Simulation summary

Q: What does optB88-vdW//rev-vdW-DF2 give for ring cleavage of surface-bound cyclo[CCCHCHCHCH] to give the open-chain species CCHCHCHCHC* on Mo(110) (remark: the same calculation in rev-vdW-DF2 missed its lab check)?
A: The energy barrier for the surface reaction from the adsorbed initial state is 0.97 eV.

Q: What does rev-vdW-DF2 give for the reaction Ru(PhEt)(chd)* → Ru(cyclo[CH2CHCHCHCHCH])(PhEt)* + H* on Ru(0001) precovered with 10.1 H per nm² (1.59 nm² cell, PhEt: ethylbenzene, chd: 1,3-cyclohexadiene) (remark: this method missed its lab check on clean surfaces' barriers; the search may have missed a lower arrangement of the layer)?
A: The energy barrier for the surface reaction from the adsorbed initial state is 1.18 eV and the ΔΔE_TS (covered − clean, each vs. gas phase) is 0.36 eV.